Calculated properties

HfSnGe2O8 (C222) was studied in MACE-MPA-0 (machine-learned potential), where its bulk modulus equals 154 GPa.
A V_{N}⁰ center in ScInN₂ (R3̄m, #166) (vs. pure elements, 28 atoms/cell) was studied in RPBE (remark: doubtful: it includes the strain energy of another functional's geometry), where its defect formation energy equals 2.78 eV.
Within r2SCAN, a (010) slab of MnP-type palladium monogermanide (film thickness 3.6 Å) is found to have a density of states within about 0.4 eV of the Fermi level of 0.488 states/eV per atom.
Within PET-OMat-S (machine-learned potential), a (100) slab of CrB-type strontium monosilicide (film thickness 9.6 Å) is found to have a surface energy of 0.72 J/m².